DFT results

Calculations on the Ag impurity on the (111) surface of Co (cobalt metal) in Fm-3m (vicinal (332) face without reconstruction, 11.3 Å terraces separated by close-packed B ledges (triangular microfacets), one Ag solute per 7.3 Å of ledge, replacing an outermost-layer Co atom at the centre of the terrace) with r²SCAN+rVV10 on rescaled PBEsol geometries yield an Ag magnetic moment of 0.0 μ_B. Calculations on an Ag-for-Al substitution in Ta2AlC in P6_3/mmc with r2SCAN yield an Ag magnetic moment of 0 μ_B, a trace of the relaxation volume tensor of 3.5 Å³, a nearest Ag–Ta separation of 2.88 Å and a nearest Ag–Al separation of 3.01 Å.